crystal, space group, case, theory, remark, Ni–Si bond-stretching force constant (4 nearest Si neighbours) [eV/Å²]
zinc-blende GeSi, "F-43m, cubic", "Ni(Ge) center, ordered host, defect in charge state 0", DFT (PBEsol), "rough, as its electronic state depends on the k-points; the force constants are rough", 7.3